According to HSE06, an O vacancy near the interface of amorphous Al2O3 on amorphous In3GaZn2O8 (0.4 Å into the amorphous Al2O3 from interface 2) (remark: one site in one model; one charge is only metastable; a nearby site is lower; a lower state of another sort isn't counted; includes a wider rearrangement of the stack; a lower structure may be missing; this method missed its lab check) has a transition level above valence band of amorphous In3GaZn2O8 (+2/+1) of 3.37 eV and a transition level above valence band of amorphous In3GaZn2O8 (+2/0) of 2.69 eV.
At the r2SCAN level, W_In with added H near the a-HfO2/a-In3GaZn2O8 interface (a-In3GaZn2O8 side of interface 1, d = 3.0 Å) (remark: one site in one model; one charge is only metastable; the glass itself may hold the carrier; the passivant doesn't stay bonded at the defect; the same calculation in HSE06 missed its lab check) shows a transition level above valence band of amorphous In3GaZn2O8 (+4/+3) of 1.49 eV, a transition level above valence band of amorphous In3GaZn2O8 (+3/+2) of 1.57 eV and a transition level above valence band of amorphous In3GaZn2O8 (+3/+1) of 1.54 eV.